Computed values

MnP-type palladium monogermanide | DFT (r2SCAN) | density of states within about 0.2 eV of the Fermi energy 0.248 states/eV per atom
B$_{2}$Ir$_{5}$Sc$_{2}$Si (P4/mbm, No. 127), neutral Sc-on-Ir antisite ($\mathrm{Sc_{Ir}}$) (4-fold site), 40-site supercell | DFT (LDA) | density of states within about 0.4 eV of the Fermi energy 0.288 states/eV per atom